Task: estimate the r²SCAN+D3(BJ) result for orthorhombic As4S4TeSe [Imm2, orthorhombic] (+3% uniaxial strain along [100]).
Answer: longest distance from As to its first shell of neighbours 2.508 Å and mean transverse strain 0.128 %

Q: What does DFT-PBE give for orthorhombic Ga2Al3P2As3 [Imm2, orthorhombic] (-1% biaxial strain in the (100) plane)?
A: The longest distance from As to its first shell of neighbours is 2.466 Å and the strain normal to the (100) plane is 0.581 %.

Task: estimate the DFT-PBEsol result for monoclinic ordered AlP0.25As0.75 [Cm, monoclinic] (-0.75% biaxial strain in the (001) plane).
Answer: longest distance from As to its first shell of neighbours 2.458 Å and strain normal to the (001) plane 0.626 %

Q: What does rev-vdW-DF2 give for orthorhombic Sn2AsI [Pmc2_1, orthorhombic]?
A: The longest distance from As to its first shell of neighbours is 2.790 Å.